Calculated properties

ordered ZnSe₀.₅S₀.₅ (P3m1) / HSE06 / calculated electronic band gap: 2.7 eV
Zr₂PtNiSn₂ (R3m), +1.5% strain applied along the [11̄00] axis / PET-MAD-S 1.6 (machine-learned potential) / energy relative to the unstrained structure: 2.148 meV/atom / σ (uniaxial, tension positive): 2.215 GPa
ordered HfSe₀.₇₅S₁.₂₅ (P3m1) / HSE06 / calculated direct band gap: 1.500 eV
HfPbSi2O8 (Pmmm) / SevenNet-l3i5 (machine-learned potential) / volume: 11 Å³/atom
niobium diselenide, sheet / PBE / lowest Γ-point phonon frequency excluding acoustic modes (imaginary reported as negative): 124.3 1/cm
ordered Sn₀.₂₅Ge₀.₇₅Te (Pm), (001) biaxial strain, ε = +2% / LDA / volume: 28 Å³/atom
TmNiGa₄ (Cmcm) / PBE / formation energy from the elements: -0.5 eV/atom
LaInAs (I4₁md) / PET-OMat-S (machine-learned potential) (remark: without LO-TO splitting) / highest optical phonon frequency at Γ: 172 1/cm